Computed values

VNi12CuZn2 intermetallic [P4/mmm], (101) slab by RPBE => RPBE adsorption energy of N -0.65 eV
ZrCo4Zn intermetallic [F-43m] by r2SCAN => formation energy from the elements -0.17 eV per atom
Ca3EuSe2S2 [I4/mmm] by r²SCAN+rVV10 (remark: the magnetic order is undecided) => net spin moment 0.88 Bohr magnetons per atom
LiCuZnSiS4 [I-4] by r2SCAN => formation energy from the elements -0.92 eV per atom
manganese scandium hafnium nitride MnScHf3N5 [R3m] by r2SCAN => crystal density 10.20 g cm⁻³, energy relative to competing phases 28 meV/atom, cohesive energy per atom 6.77 eV per atom, total density of states (TDOS) at EF 0.20 per eV per atom
CuPtTe [P-3m1] by r²SCAN+D4 => formation energy from the elements -0.19 eV per atom
NbS2 (niobium disulphide) [I4/m], (100) slab by PBEsol => specific surface energy 0.26 J/m^2
(111) Sr2ZnGe2OSe6 surface [P-421m] by r²SCAN+rVV10 => specific surface energy 0.62 J/m^2
magnesium beryllium hafnium oxide MgBeHfO4 [Pnma] by r²SCAN+U, scaled to measurement => r²SCAN+U emission energy Eem of Mn²⁺ 1.86 eV
titanium nitride Ti7N6 [R-3] by r2SCAN => net spin moment 0.00 Bohr magnetons per atom
PaCu2Si2 [I4/mmm] by r2SCAN (remark: the magnetic order is undecided) => max. atomic moment 0.22 μ_B, μ0M 0.05 T, magnitude of the spin polarization at the Fermi level 20 %, energy gain of the FM state over the most stable alternative spin configuration 1 meV per magnetic atom
NiWO4 (nickel(II) tungstate) [P2/c] by r²SCAN+U => crystal density 7.91 g cm⁻³, energy relative to competing phases -62 meV/atom
W24N47Cl [P1] by r2SCAN => calculated band gap Eg 0.44 eV
Sb4Te3Se3 [Cm] by r²SCAN+rVV10 => lowest formation energy of an AB + BA antisite defect pair 0.96 eV
HgZn6Ge7F42 [R-3] by HSE06 => calculated band gap including spin-orbit coupling 5.97 eV
hafnium vanadium silicide Hf2VSi2 [P4/mbm], (001) slab by r2SCAN => specific surface energy 2.50 J/m^2